First-principles data

HSE06 predicts that O16P4V3 [P2_1/c, monoclinic] has a calculated VBM–CBM gap of 2.50 eV.